Computed values

1. Sb2OSe2 in Cmc21: r2SCAN shifted to the HSE06 gap calculated absorption onset relative to the band gap 0.29 eV, photon energy hν at the 10 per micron onset of direct absorption 1.63 eV, α_direct at λ = 589 nm 36 per μm, limiting efficiency of a 0.5-micrometre-thick solar cell based on the direct absorption spectrum 21.7 %
2. CaCrO3 in C2/c: r2SCAN+U shifted to the HSE06 gap calculated absorption onset relative to the band gap 0.25 eV, photon energy hν at the 10 per micron onset of direct absorption 2.45 eV, α_direct at λ = 589 nm 1.1 per μm, limiting efficiency of a 0.5-micrometre-thick solar cell based on the direct absorption spectrum 19.6 %
3. Rb2MnH5 in P4/mmm: r2SCAN shifted to the HSE06 gap calculated absorption onset relative to the band gap 0.82 eV, photon energy hν at the 10 per micron onset of direct absorption 3.49 eV, α_direct at λ = 589 nm 0.25 per μm, limiting efficiency of a 0.5-micrometre-thick solar cell based on the direct absorption spectrum 10.4 %
4. Sn4Se3S in Pmn21: r2SCAN+rVV10 shifted to the HSE06 gap calculated absorption onset relative to the band gap 0.00 eV, photon energy hν at the 10 per micron onset of direct absorption 1.00 eV, α_direct at λ = 589 nm 58 per μm, limiting efficiency of a 0.5-micrometre-thick solar cell based on the direct absorption spectrum 20.8 %
5. KTc(SO4)2 in R-3: r2SCAN shifted to the HSE06 gap calculated absorption onset relative to the band gap 0.08 eV, photon energy hν at the 10 per micron onset of direct absorption 5.84 eV, α_direct at λ = 589 nm 0.00 per μm, limiting efficiency of a 0.5-micrometre-thick solar cell based on the direct absorption spectrum 7.5 %
6. MgGeSe2 in P-3m1: r2SCAN shifted to the HSE06 gap calculated absorption onset relative to the band gap 0.38 eV, photon energy hν at the 10 per micron onset of direct absorption 2.40 eV, α_direct at λ = 589 nm 7.8 per μm, limiting efficiency of a 0.5-micrometre-thick solar cell based on the direct absorption spectrum 24.3 %
7. NaGaI2 in P4/mmm: r2SCAN+rVV10 shifted to the HSE06 gap calculated absorption onset relative to the band gap 0.15 eV, photon energy hν at the 10 per micron onset of direct absorption 2.65 eV, α_direct at λ = 589 nm 1.5 per μm, limiting efficiency of a 0.5-micrometre-thick solar cell based on the direct absorption spectrum 21.7 %
8. C9H14AgN3O5 in P-1: r2SCAN+rVV10 shifted to the HSE06 gap calculated absorption onset relative to the band gap 0.05 eV, photon energy hν at the 10 per micron onset of direct absorption 2.89 eV, α_direct at λ = 589 nm 0.00 per μm, limiting efficiency of a 0.5-micrometre-thick solar cell based on the direct absorption spectrum 11.6 %
9. Mn2O3 (dimanganese trioxide) in C2/c: r2SCAN+U shifted to the HSE06 gap calculated absorption onset relative to the band gap 0.09 eV, photon energy hν at the 10 per micron onset of direct absorption 2.86 eV, α_direct at λ = 589 nm 0.00 per μm, limiting efficiency of a 0.5-micrometre-thick solar cell based on the direct absorption spectrum 10.6 %
10. RbNb2PSe10 in Pc: r2SCAN+rVV10 shifted to the HSE06 gap calculated absorption onset relative to the band gap 0.05 eV, photon energy hν at the 10 per micron onset of direct absorption 2.88 eV, α_direct at λ = 589 nm 1.8 per μm, limiting efficiency of a 0.5-micrometre-thick solar cell based on the direct absorption spectrum 23.6 %
11. C13H13Cl2CuN3OS in P-1: r2SCAN+rVV10 shifted to the HSE06 gap calculated absorption onset relative to the band gap 0.03 eV, photon energy hν at the 10 per micron onset of direct absorption 4.50 eV, α_direct at λ = 589 nm 0.00 per μm, limiting efficiency of a 0.5-micrometre-thick solar cell based on the direct absorption spectrum 8.6 %
12. Tl5BiSe4 in C2/m: r2SCAN shifted to the HSE06 gap + SOC calculated absorption onset relative to the band gap 0.39 eV, photon energy hν at the 10 per micron onset of direct absorption 1.40 eV, α_direct at λ = 589 nm 42 per μm, limiting efficiency of a 0.5-micrometre-thick solar cell based on the direct absorption spectrum 9.5 %